{"compound": "Hf2FeCu", "space_group": "P4/mmm", "method": "HSE06", "remark": "doubtful: it includes the strain energy of another functional's geometry", "formation energy [eV per atom]": 0.00}
{"compound": "BaZn2Sb2", "space_group": "P-3m1", "method": "LDA", "remark": "doubtful: it includes the strain energy of another functional's geometry", "formation energy [eV per atom]": -0.48}
{"compound": "LuScC3N6", "space_group": "R3", "method": "r²SCAN", "formation energy [eV per atom]": -0.90}
{"compound": "Zr3FeCu", "space_group": "C2/m", "method": "LDA", "remark": "doubtful: it includes the strain energy of another functional's geometry", "formation energy [eV per atom]": -0.10}
{"compound": "Ca2Co2BC", "space_group": "Imma", "method": "LDA", "remark": "doubtful: it includes the strain energy of another functional's geometry", "formation energy [eV per atom]": -0.29}
{"compound": "Ba2Al3GaO8", "space_group": "P3", "method": "r²SCAN", "formation energy [eV per atom]": -3.10}
{"compound": "silver tantalate (AgTaO3)", "space_group": "P4/mbm", "method": "LDA", "remark": "doubtful: it includes the strain energy of another functional's geometry", "formation energy [eV per atom]": -2.27}
{"compound": "Sr6LiMgPd6", "space_group": "C2/m", "method": "PBEsol", "formation energy [eV per atom]": -0.53}
{"compound": "Ba3SrN2FBr", "space_group": "Pm", "method": "WC", "remark": "doubtful: it includes the strain energy of another functional's geometry", "formation energy [eV per atom]": -1.82}
{"compound": "Zr3Ti2N5", "space_group": "Immm", "method": "LDA", "remark": "doubtful: it includes the strain energy of another functional's geometry", "formation energy [eV per atom]": -2.19}
{"compound": "Zr2TaS6", "space_group": "C2/m", "method": "r2SCAN+D3(BJ)", "formation energy [eV per atom]": -1.65}
{"compound": "MgZnIn", "space_group": "P-6m2", "method": "HSE06", "remark": "doubtful: it includes the strain energy of another functional's geometry", "formation energy [eV per atom]": -0.02}